Calculated properties

Al5PdCo4(1 0 1) slab [P4/mmm], 5.5 Å film by PBEsol -> surface energy 2.73 J/m2
Ni3PdCo3(1 0 0) slab [I4mm], 3.8 Å film by PBEsol -> density of states within about 0.2 eV of the Fermi level 1.321 states/eV per atom, spin polarisation near the Fermi level -76.75 %, largest spin moment on one atom 1.960 μB
TiZnSiO5 [Cc], point defect Al_Zn, 1 in 4 by PBEsol -> calculated widest gap near the Fermi level 2.923 eV, calculated gap between filled and empty levels 0.149 eV
Al5NP3As [Imm2] by LDA -> calculated smallest direct gap 1.096 eV
FeMnB2(0 1 0) slab [Amm2], 8.7 Å film by r2SCAN+rVV10 -> calculated band gap 0.00 eV
AlCo2Ir(1 1 0) slab [P4/mmm], 9.2 Å film by PBEsol -> net magnetic moment 0.23 μB/atom
NbZr2LaO8 [C2], neutral point defect V_Zr (4-fold site), 24-atom cell by r²SCAN -> net spin moment of the cell 4 μB, largest spin moment on one atom 0.587 μB
Fr2MgF4 [I4/mmm], (100) surface, 6.3 Å film by PET-MAD-S 1.6 (machine-learned potential) -> surface energy 0.40 J/m2